Computed values

Formula & Space group & Method & Remark & Result \\
\hline
IrRe4W2 & Cmcm, no. 63 & r²SCAN & - & formation enthalpy 0.02 eV/atom \\
Co2Ge4Os & I4122, no. 98 & r²SCAN & - & ρ_calc 9.56 g/cm3; cohesion energy 4.75 eV/atom; electronic DOS g(E_F) 0.026 per eV per atom \\
CoHNi2Ti & P4/mmm, no. 123 & r²SCAN & - & calculated VBM–CBM gap 0.00 eV \\
GeNbSe & P4/nmm, no. 129 & r²SCAN & - & formation enthalpy -0.57 eV/atom \\
Al11BGe4Mg4N20 & P1, no. 1 & r²SCAN & - & magnetic moment per atom 0.00 μB/atom \\
CaNb2CN2 & P-3m1 & r2SCAN with the coupling to phonons & - & γ (r2SCAN, with SOC correction if any) 4.76 mJ/(mol K²) \\
S4Tm3 & Pmmm, no. 47 & r2SCAN+rVV10 & - & transparency bandwidth above the lowest plasmon energy 1.47 eV; width of the spectral range with hyperbolic behavior 0.22 eV; C*_ab 13; lightness index L* 39; a* (CIE 1976 L*a*b*) 0.00; CIE b* -13 \\
AlPtTa & P63/mmc, no. 194 & Boltzmann equation in r2SCAN & without scattering by electrons; metallic, and in good metals electrons carry most of the heat; the lattice part leaves out scattering by electrons, so may be too high & κ_L anisotropy (max/min) at 300 K from the r²SCAN phonon BTE 1.15; minimum principal component of κ_ph(300 K) from the BTE at the r²SCAN level 9.24 W/(m·K); Tr(κ_L)/3 (r2SCAN, T = 300 K) 9.7 W/(m·K) \\